First-principles data

## Cu1 La1 Sb2 (P4/nmm, no. 129), geometry optimized at the r²SCAN level
LAK results
remark: without dispersion, so weakly bound layers or chains may lie too far apart
ρ₀λ product along a (constant mean free path approximation): 15.6 ×10⁻¹⁶ Ω m²
(ρ₀λ)_c, constant mean free path: 122 ×10⁻¹⁶ Ω m²
ρλ (constant λ, from direction-averaged σ): 22.0 ×10⁻¹⁶ Ω m²

## restructured fluorinated (1̄11)-oriented monoclinic ZrO₂ surface with F, after exchanging 3.0 × 10¹⁴ O atoms/cm² for 2 F apiece, removal of one surface atom as ZrF4(g), 1.33 nm² surface cell
rev-vdW-DF2//r2SCAN+rVV10 results
remark: not checked against measurements; a rebuilt layer, which a real surface needn't reach; an upper bound
removal energy at the easiest site found, with any ligands taken from the surface: 1.87 eV

## gas-phase DEA reaction SiH(OSiH₃) + e⁻ → Si(OSiH₃) + H⁻
B2GP-PLYP-D3(BJ)//ωB97X-D3(BJ) results
remark: not checked against measurements
thermochemical threshold Eth(0 K): 2.54 eV

## Si4O5N2 on Si(001), Si atom (bonded to 3 Si at 2.34 to 2.54 Å; 2.4 Å from the defect's centre; 1.1 Å into the Si from the interface) at an N vacancy (charge 0; spin moment 1 μB; 1.0 Å into the amorphous Si4O5N2 from the interface) in a stack
DFT-HSE06 results
remark: one small model of the interface; atoms move off their sites
ground-state IAO charge of Si: -0.10 e

## Si(111), with one H on each top Si atom, then modified (added HCl: 5.2 per nm²), recoil ejection of Cl from the surface, kick along the outward normal to the Cl atom, which has 1 Cl-Si bond to the surface and is outermost, 1.15 nm² cell at 0 K, one trajectory after a recoil of 6.204 eV
r2SCAN molecular dynamics results
increase in potential energy at t = 9.27 fs: 0.92 eV
increase in potential energy at t = 20.02 fs: 2.15 eV
increase in potential energy at t = 32.65 fs: 3.16 eV
increase in potential energy at t = 45.85 fs: 3.90 eV
increase in potential energy at t = 63.45 fs: 4.34 eV
increase in potential energy at t = 83.25 fs: 4.40 eV

## Ru2Al3 (I4/mmm), O trapped at a vacancy of Ru, O next to 5 Al
DFT-r2SCAN results
Bader charge on O: -1.87 e
O Bader volume: 12.6 Å³

## the reaction HCOOH* → HCOO* + H* on W(110)
RPBE//rev-vdW-DF2 results
remark: not checked against measurements
reaction energy E_rxn, non-interacting separate adsorbates: -1.00 eV

## fluorine interstitial (F_i) in a-In-Ga-Zn-O with In:Ga:Zn = 2:1:2, site occupied as fluoride at defect charge -1, F lying 1.91 and 2.21 Å from two Zn cations and 2.40 Å from one In, electron chemical potential at the CBM, ½F₂ reference state
DFT-HSE06 results
remark: a learned potential made the glass; not checked against measurements; one site in one model
charged-state formation energy (q = -1): -3.09 eV

## CH₂CCHC(CH₂)OH* on Mo(111)
rev-vdW-DF2 results
change in zero-point vibrational energy (ZPVE) upon adsorption: -0.06 eV
adsorbate net charge from Bader charge analysis: -1.36 e
work-function difference between the surface with and without the adsorbate, one adsorbate per 1.2 nm²: -0.25 eV
ω_max of the adsorbate (harmonic): 3015 cm^-1

## zinc-blende SiGe (F-43m), Zn migration by the interstitial mechanism, an ordered alloy, path: the lowest for long-range travel, charge 0
DFT-PBEsol results
remark: not checked against measurements
minimum eigenvalue of ΔPij = Pij(saddle) − ⟨Pij(ground state)⟩, averaged over orientations, P being the elastic dipole tensor (positive for expansion): -8.2 eV
middle eigenvalue of ΔP = P_saddle − ⟨P_ground state⟩, with ⟨ ⟩ the average over orientations (positive for lattice expansion): 5.6 eV
largest eigenvalue of ΔPij = Pij(saddle) − ⟨Pij(ground state)⟩ averaged over orientations (positive for lattice expansion): 5.6 eV

## amorphous InGaZnO₄ quenched at 3 K/ps, Zn atom (bonded to 4 O; 3.43 Å from the defect) at an O vacancy holding two H (charge +2; as one H on metal and a hydroxyl; the missing O was bonded to 2 In and 1 Zn; nearest metals In at 2.1 Å, Zn at 2.1 Å, In at 2.2 Å, Ga at 2.9 Å and Zn at 3.4 Å)
HSE06 on r2SCAN geometries results
remark: such values missed their lab check; a learned potential made the glass
C_Q(⁶⁷Zn): -23.1 MHz

## amorphous mixed oxide of indium, gallium and zinc in the atomic proportions 4:1:1, O atom (bonded to 3 In at 2.05 to 2.15 Å), defect-free, melt-quenched sample 4
HSE06 on r2SCAN geometries results
remark: such values missed their lab check; a learned potential made the glass; the sign means little, as η is near 1
¹⁷O C_Q: 5.79 MHz